| compound | space group | theory | result |
|---|---|---|---|
| LiInTe2 | Pna21 | r2SCAN+rVV10 | band centre from the valence band top (filled shells, Te 5p) -1.61 eV |
| FeCu3 | P-6m2 | DFT-r2SCAN | magnetic moment 0.7 μB/atom |
| Sc4Hf2Sn3N3 | C2/c | DFT-r2SCAN | field gradient Vzz (Hf) 8.15 ×10²¹ V/m²; field gradient's asymmetry (Hf) 0.18; quadrupole coupling size (Hf) 664 MHz; highest NQR line (Hf) 142 MHz |
| Na3Mn2SbS6 | C2/m | r2SCAN shifted to the HSE06 gap | refractive index at long wavelengths 2.58; electronic permittivity 6.68; refractive index at 589 nm 1.98; birefringence at long wavelengths 0.410; birefringence at 589 nm 0.465; onset of direct absorption at 1 per μm 1.28 eV |
| Ra2ZnMoO6 | Fm-3m | DFT-r2SCAN | energy above hull 11 meV/atom; cohesive energy 5.20 eV/atom; density 8.45 g/cm³; formation energy with spin-orbit coupling -2.496 eV/atom |
| orthorhombic Eu2TiO5 | - | DFT-r2SCAN | gap slope with pressure 12.3 meV/GPa; calculated gap slope with log volume -1.67 eV; calculated least direct gap slope with log volume -1.67 eV; log moment slope with log volume 0.13; hydrostatic bulk modulus 135 GPa |
| BaIrZnGa2 | P4/mmm | DFT-r2SCAN | mean Bader charge (Ba) 1.11 e; mean Bader charge (Ir) -1.45 e; mean Bader charge (Zn) 0.10 e; mean Bader charge (Ga) 0.12 e |
| HfTe3 | Cmcm | r2SCAN+rVV10 | electrons per atom (filled shells, Hf 5d) 3.0; electrons per atom (filled shells, Te 5s) 1.8; band centre from the Fermi level (filled shells, Te 5s) -11.18 eV; electrons per atom (filled shells, Te 5p) 4.2; band centre from the Fermi level (filled shells, Te 5p) -2.81 eV |